First-principles data

r²SCAN gives B on Ga's site next to interstitial N in wurtzite GaN [P63mc] (charge -1, Cs symmetry, local vibrational mode: the 4th highest of 10) a fractional contribution to the kinetic energy of the mode from one nitrogen atom located 1.65 Å from the defect boron of 0.69, a kinetic energy distribution (KED) fraction for the B atom in the defect of 0.10 and a fractional contribution to the kinetic energy of the mode from one nitrogen atom located 1.70 Å from the defect boron of 0.02.
r²SCAN gives a Si atom occupying an In lattice site next to a N atom occupying an O lattice site in cubic In$_2$O$_3$ (charge +4, C1 symmetry, local vibrational mode: the 6th highest of 6 found about its light atoms) (remark: the defect has a further local mode, which wasn't calculated; may lie within the host's longitudinal optical band) a kinetic energy distribution (KED) fraction for the N atom in the defect of 0.32, a fractional contribution to the kinetic energy of the mode from one oxygen atom located 1.49 Å from the defect nitrogen of 0.21, a kinetic energy distribution (KED) fraction for the Si atom in the defect of 0.17, a kinetic energy fraction of the mode localized on an O atom near the defect of 0.06, a fractional contribution to the kinetic energy of the mode from one oxygen atom located 1.65 Å from the defect silicon of 0.04 and an angle of the mode eigenvector to a ⟨111⟩ axis at the defect's nitrogen atom of 13 °.
r²SCAN gives the H interstitial next to a Se vacancy defect in 2H-WSe$_2$ (2H polytype, at the measured lattice, charge 0, Cs symmetry, local vibrational mode: the highest of 3) a kinetic energy distribution (KED) fraction for the H atom in the defect of 1 and an angle of the mode eigenvector to the crystallographic c axis at the defect's hydrogen atom of 17 °.
r²SCAN gives the Cl interstitial next to substitutional Se in c-Si (charge 0, Cs symmetry, local vibrational mode: the only one, mainly a stretch of Si-Cl) a kinetic energy distribution (KED) fraction for the Cl atom in the defect of 0.45, a kinetic energy fraction of the mode localized on a Si neighbor at 2.05 Å from the defect Cl of 0.43 and an angle of the mode eigenvector to a ⟨111⟩ axis at the defect's chlorine atom of 7 °.
r²SCAN predicts that the H interstitial next to a Ta atom occupying a Hf lattice site in ferroelectric orthorhombic HfO$_2$ (charge -1, C1 symmetry, local vibrational mode: the 3rd highest of 3) has a kinetic energy distribution (KED) fraction for the H atom in the defect of 0.90 and a fractional contribution to the kinetic energy of the mode from one oxygen atom located 2.17 Å from the defect hydrogen of 0.04.
r²SCAN predicts that a Te atom occupying a Sb lattice site next to a Si atom occupying a Sb lattice site in GaSb-I (charge 0, Cs symmetry, local vibrational mode: the 2nd highest of 3) has a kinetic energy distribution (KED) fraction for the Si atom in the defect of 0.80, a greater of the fractional contributions to the mode kinetic energy from the 2 Ga neighbours 2.43 Å away from the Si of the defect of 0.10, a kinetic energy fraction of the mode localized on the smaller contributor of the 2 Ga neighbors at 2.43 Å from the defect Si of 0.10 and an angle of the mode eigenvector to a ⟨110⟩ axis at the defect's silicon atom of 1 °.
r²SCAN gives interstitial F next to interstitial O in diamond-cubic Ge [Fd-3m] (at the measured lattice, charge +1, Cs symmetry, local vibrational mode: the 2nd highest of 4) a kinetic energy distribution (KED) fraction for the O atom in the defect of 0.66, a kinetic energy fraction of the mode localized on a Ge neighbor at 1.76 Å from the defect O of 0.14, a kinetic energy fraction of the mode localized on a Ge neighbor at 1.82 Å from the defect O of 0.11, a kinetic energy distribution (KED) fraction for the F atom in the defect of 0.09 and an angle of the mode eigenvector to a ⟨111⟩ axis at the defect's oxygen atom of 3 °.
r²SCAN predicts that a P-on-In antisite next to an O atom occupying a P lattice site in zinc-blende InP (charge +1, C3v symmetry, local vibrational mode: the 6th highest of 7 found about its light atoms, in a phonon gap) (remark: further local modes may be missing) has a fractional contribution to the mode's kinetic energy from the 3rd largest contributor of 3 indium atoms 2.17 Å from the defect's oxygen of 0.02 and an angle of the mode eigenvector to a ⟨111⟩ axis at the defect's phosphorus atom of 2 °.
r²SCAN predicts that a N atom occupying an O lattice site next to a Hf atom occupying a La lattice site in hexagonal La$_2$O$_3$ [P-3m1, trigonal] (charge -2, at a 4-fold site of O, C1 but nearly Cs symmetry, local vibrational mode: the 2nd highest of 2, mainly a stretch of Hf-N) (remark: may lie within the host's longitudinal optical band) has a fractional contribution of a nearby oxygen atom to the kinetic energy of the mode (greater of 2 such contributions) of 0.27, a kinetic energy distribution (KED) fraction for the N atom in the defect of 0.17, a mode kinetic energy fraction on the smaller contributor of 2 nearby O atoms of 0.17, a fractional contribution to the kinetic energy of the mode from one oxygen atom located 2.84 Å from the defect nitrogen of 0.12 and a kinetic energy fraction of the mode localized on a Hf neighbor at 2.02 Å from the defect N of 0.04.
r²SCAN predicts that an O atom occupying a S lattice site next to a Cl atom occupying a S lattice site in molybdenite (MoS$_2$) [P6$_3$/mmc, hexagonal] (2H polytype, at the measured lattice, charge 0, Cs symmetry, local vibrational mode: the 3rd highest of 3) (remark: may lie within the host's longitudinal optical band) has a kinetic energy distribution (KED) fraction for the O atom in the defect of 0.88, a greater of the fractional contributions to the mode kinetic energy from the 2 Mo neighbours 2.06 Å away from the O of the defect of 0.05, a kinetic energy fraction of the mode localized on the smaller contributor of the 2 Mo neighbors at 2.06 Å from the defect O of 0.05 and an angle of the mode eigenvector to the crystallographic c axis at the defect's oxygen atom of 87 °.
r²SCAN gives a F atom occupying a Te lattice site in zinc-blende CdTe [F-43m, cubic] (charge +1, C2v symmetry, local vibrational mode: the highest of 2, an asymmetric Cd-F-Cd stretch) a kinetic energy distribution (KED) fraction for the F atom in the defect of 0.94, a greater of the fractional contributions to the mode kinetic energy from the 2 Cd neighbours 2.21 Å away from the F of the defect of 0.03, a kinetic energy fraction of the mode localized on the smaller contributor of the 2 Cd neighbors at 2.21 Å from the defect F of 0.03 and an angle of the mode eigenvector to a ⟨110⟩ axis at the defect's fluorine atom of 0 °.
r²SCAN predicts that a Hf vacancy defect next to a Si-on-Hf antisite in hafnon (HfSiO$_4$) (charge -4, C2 symmetry, local vibrational mode: the highest of 3 found about its light atoms, in a phonon gap) has a kinetic energy distribution (KED) fraction for the Si atom in the defect of 0.25, a fractional contribution of a nearby silicon atom to the kinetic energy of the mode (greater of 2 such contributions) of 0.15, a mode kinetic energy fraction on the smaller contributor of 2 nearby Si atoms of 0.15, a proportion of the vibrational mode's kinetic energy carried by an O neighbour 1.59 Å away from the Si of the defect (greater share of 2 such neighbours) of 0.11, a fraction of the mode's kinetic energy on an O atom 1.59 Å from the defect's Si (smaller fraction of 2 such atoms) of 0.11 and a proportion of the vibrational mode's kinetic energy carried by an O neighbour 1.67 Å away from the Si of the defect (greater share of 2 such neighbours) of 0.03.
r²SCAN predicts that Li on Ga's site next to S on O's site in β-Ga2O3 [C2/m] (charge +2, at a 6-fold site of Ga and a 4-fold site of O, C1 but nearly Cs symmetry, local vibrational mode: the 2nd highest of 2, an asymmetric O-S-O stretch) has a kinetic energy distribution (KED) fraction for the S atom in the defect of 0.31, a proportion of the vibrational mode's kinetic energy carried by an O neighbour 1.59 Å away from the S of the defect (greater share of 2 such neighbours) of 0.30 and a fraction of the mode's kinetic energy on an O atom 1.59 Å from the defect's S (smaller fraction of 2 such atoms) of 0.25.
r²SCAN gives the H interstitial next to an Al vacancy defect in zinc-blende AlAs [F-43m, cubic] (charge -2, C3v symmetry, local vibrational mode: the highest of 2, mainly a stretch of As-H) a kinetic energy distribution (KED) fraction for the H atom in the defect of 0.99 and an angle of the mode eigenvector to a ⟨111⟩ axis at the defect's hydrogen atom of 0 °.
r²SCAN gives a C atom occupying an As lattice site next to an As-on-Ga antisite in zinc-blende GaAs (charge 0, C3v symmetry, local vibrational mode: the 2nd highest of 2) a kinetic energy distribution (KED) fraction for the C atom in the defect of 0.94 and an angle of the mode eigenvector to a ⟨111⟩ axis at the defect's carbon atom of 0 °.
r²SCAN predicts that a S atom occupying a C lattice site next to a Mg atom occupying a Si lattice site in 4H-SiC (4H polytype, charge 0, C3v symmetry, local vibrational mode: the highest of 3, mostly of atoms other than the defect's Mg, 2-fold degenerate) (remark: may lie within the host's longitudinal optical band) has a largest single-atom fractional contribution to the mode kinetic energy among the 3 C neighbors 2.02 Å away from the Mg of the defect of 0.23, a mode KE fraction on one C at 2.02 Å from defect Mg (2nd highest of 3 values) of 0.20 and a 3rd highest kinetic energy distribution (KED) fraction among the 3 carbon atoms 2.02 Å from the defect's magnesium of 0.20.